Sr₆Sb₂PS (P2₁/c) / r2SCAN+rVV10 / nearest neighbours (Sr–P): 2.92 Å / nearest neighbours (Sr–S): 2.94 Å / nearest neighbours (Sr–Sb): 3.31 Å
Sc₅Pd₂Au (I4/mcm) / r²SCAN / nearest neighbours (Sc–Pd): 2.77 Å / nearest neighbours (Sc–Au): 3.00 Å
YCu₃Al₂ (Cmmm) / r²SCAN / nearest neighbours (Cu–Cu): 2.50 Å / nearest neighbours (Cu–Al): 2.55 Å / nearest neighbours (Y–Cu): 2.95 Å
VCo2Al3 (P4/mmm) / r²SCAN / nearest neighbours (Co–Al): 2.44 Å / nearest neighbours (V–V): 2.76 Å
K₂TcO₄ (C2/m) / r²SCAN / nearest neighbours (Tc–O): 1.77 Å / nearest neighbours (K–O): 2.70 Å
Pt2SbSe3 (P-3m1) / r²SCAN / nearest neighbours (Pt–Se): 2.50 Å / nearest neighbours (Pt–Sb): 2.73 Å
Hf₂TiRh (P4/mmm) / r²SCAN / nearest neighbours (Hf–Rh): 2.88 Å / nearest neighbours (Hf–Ti): 2.88 Å
alpha-Bi₂Sn₂O₇ (Cc) / r²SCAN / nearest neighbours (Sn–O): 2.03 Å / nearest neighbours (Bi–O): 2.22 Å
La₄P₂Te (R-3m) / r2SCAN+rVV10 / nearest neighbours (La–P): 2.96 Å / nearest neighbours (La–Te): 3.27 Å
PdSb₂O₆ (P-31m) / r²SCAN / nearest neighbours (Sb–O): 1.99 Å / nearest neighbours (Pd–O): 2.27 Å
LiMn4O8 (P212121) / r2SCAN+U / nearest neighbours (Mn–O): 1.84 Å / nearest neighbours (Li–O): 1.93 Å
SrAg₂Se₂ (I4/mmm) / r²SCAN / nearest neighbours (Ag–Se): 2.79 Å / nearest neighbours (Sr–Se): 3.32 Å
La₆Ga₁₁NbO₂₈ (C2) / r²SCAN / nearest neighbours (Ga–O): 1.80 Å / nearest neighbours (Nb–O): 1.99 Å / nearest neighbours (La–O): 2.38 Å
C₁₄H₁₅ClCuN₂O₇ (P-1) / r2SCAN+rVV10 / nearest neighbours (H–O): 0.97 Å / nearest neighbours (H–C): 1.08 Å / nearest neighbours (C–O): 1.22 Å / nearest neighbours (N–C): 1.34 Å / nearest neighbours (C–C): 1.38 Å / nearest neighbours (N–Cu): 1.96 Å
Mn₄Co₃Ru (Pmmm) / r²SCAN / nearest neighbours (Mn–Co): 2.44 Å / nearest neighbours (Mn–Ru): 2.50 Å
Y₂PtSi₂ (C2/m) / r²SCAN / nearest neighbours (Pt–Si): 2.47 Å / nearest neighbours (Si–Si): 2.47 Å / nearest neighbours (Y–Si): 2.98 Å
La2GaTe (Cmcm) / r2SCAN+rVV10 / nearest neighbours (Ga–Ga): 2.78 Å / nearest neighbours (La–Te): 3.23 Å
YTi₂Pt₂In₃ (Amm2) / r²SCAN / nearest neighbours (Ti–Pt): 2.69 Å / nearest neighbours (Pt–In): 2.77 Å / nearest neighbours (Y–Pt): 2.89 Å / nearest neighbours (In–In): 2.94 Å
Na₃Mg₂NpS₆ (C2/m) / r²SCAN / nearest neighbours (Np–S): 2.62 Å / nearest neighbours (Mg–S): 2.64 Å / nearest neighbours (Na–S): 2.86 Å
In₁₀GaSn₄ (I4/m) / r²SCAN / nearest neighbours (In–Ga): 2.94 Å / nearest neighbours (In–Sn): 3.09 Å
Rb₄Ac₃PuO₈ (R-3m) / r²SCAN / nearest neighbours (Pu–O): 2.44 Å / nearest neighbours (Ac–O): 2.52 Å / nearest neighbours (Rb–O): 3.00 Å
Na₃YPu₂Se₆ (C2/m) / r2SCAN+rVV10 / nearest neighbours (Y–Se): 2.87 Å / nearest neighbours (Pu–Se): 2.92 Å / nearest neighbours (Na–Se): 3.00 Å
PbMgMn₂F₈ (Cmmm) / r2SCAN+U / nearest neighbours (Mg–F): 1.98 Å / nearest neighbours (Mn–F): 2.08 Å / nearest neighbours (Pb–F): 2.36 Å
Sc₃S₂ (R-3c) / r²SCAN / nearest neighbours (Sc–S): 2.51 Å
Pd₆Au₅Sn (Immm) / r²SCAN / nearest neighbours (Pd–Sn): 2.71 Å / nearest neighbours (Pd–Au): 2.76 Å
ZnAs (Imm2) / r²SCAN / nearest neighbours (Zn–As): 2.44 Å
PtRhTe₂ (Amm2) / r²SCAN / nearest neighbours (Pt–Te): 2.62 Å / nearest neighbours (Rh–Te): 2.63 Å
ThRuOsGe₂ (I-4m2) / r²SCAN / nearest neighbours (Os–Ge): 2.45 Å / nearest neighbours (Ru–Ge): 2.45 Å / nearest neighbours (Th–Ru): 3.28 Å
Ta₂PdS₅ (C2/m) / r²SCAN / nearest neighbours (Pd–S): 2.34 Å / nearest neighbours (Ta–S): 2.46 Å
NaCaFeF₆ (P321) / r2SCAN+U / nearest neighbours (Fe–F): 1.94 Å / nearest neighbours (Na–F): 2.20 Å / nearest neighbours (Ca–F): 2.25 Å
Ca₂AsH (P4/nmm) / r²SCAN / nearest neighbours (Ca–H): 2.22 Å / nearest neighbours (As–H): 2.99 Å
C12H13N5O2S (P-1) / r2SCAN+rVV10 / nearest neighbours (H–N): 1.02 Å / nearest neighbours (C–H): 1.08 Å / nearest neighbours (C–O): 1.22 Å / nearest neighbours (C–N): 1.32 Å / nearest neighbours (C–C): 1.39 Å / nearest neighbours (C–S): 1.67 Å